Calculated properties

tetragonal CoPt₃Ni₂Si₆ in P4mm, no. 99, Fe_{Ni} defect (site 1 of 2), 1 in 8 / SCAN+rVV10 / electronic DOS in a window of about ±0.4 eV centered on the Fermi energy: 0.267 states/eV per atom